Computed values

Crystal; Method; Remark; Result
MoO2(C2H5)F* → MoO2(C2H4)F* + H* on Mo(110); optB88-vdW//rev-vdW-DF2; the same calculation in rev-vdW-DF2 missed its lab check; energy barrier for the surface reaction from the adsorbed initial state 0.58 eV
SiI2* → SiI* + I* on the Si-terminated tetragonal WSi2(112) surface; r2SCAN+rVV10//rev-vdW-DF2; "the same calculation in rev-vdW-DF2 missed its lab check; a pose with a barely broken bond is lower; the saddle is mainly another motion than the bond's breaking"; energy barrier for the surface reaction from the adsorbed initial state 0.10 eV
N(CH3)2 transfer from adsorbed AlH2(N(CH3)2) to the W(110) surface (leaving adsorbed AlH2); rev-vdW-DF2; this method missed its lab check; "energy barrier for the surface reaction from the adsorbed initial state 0.50 eV; transition-state energy relative to the gas-phase reactant -2.94 eV"
the reaction HCHO* → HCO* + H* on Rh(211); optB88-vdW//rev-vdW-DF2; the same calculation in rev-vdW-DF2 missed its lab check; "energy barrier for the surface reaction from the adsorbed initial state 0.24 eV; transition-state energy relative to the gas-phase reactant -1.18 eV"